First-principles data

With ωB97M-V/SMD//B3LYP-D4, we obtain for aqueous In-O scission with HF as the etching species (In(OH)F(H₂O)-OIn(OH)₂(H₂O) cluster for In₂O₃) (3 additional explicit water molecules, 1 M etchant, pathway in which the metal first binds the incoming group) (remark: this method missed its lab check; the metal has fewer neighbors than in many solids, so may react far more easily than its film; the metal may hold too few waters; ωB97M-V's barriers on metals are below measured ones; forms with a further bridge, which can be much lower, were left out) an electronic part (gas phase) of the Gibbs activation barrier at 25 °C of 28.3 kJ/mol, an implicit-solvent correction to the activation free energy at 25 °C of 13.4 kJ/mol, a zero-point vibrational energy (ZPVE) contribution to the Gibbs energy of activation at 25 °C of -0.4 kJ/mol, a thermal enthalpy contribution to the Gibbs free energy of activation at 25 °C of -4.0 kJ/mol and an entropy correction (-TΔS) to the Gibbs activation energy at 25 °C of 7.8 kJ/mol.